Simulation summary

HSE06-D3(BJ)//r2SCAN+rVV10 with a CCSD(T) cluster correction run on Cl-saturated Si(001)-(2×1) surface, reaction GeCl2(g) + Cl* → GeCl3* (insertion in a surface bond) at a surface Si atom, cell area 2.36 nm² (remark: not checked against measurements) finished: adsorption energy before reaction (negative if bound) = -0.37 eV, reaction energy (from the separated reactants to the product) = -0.36 eV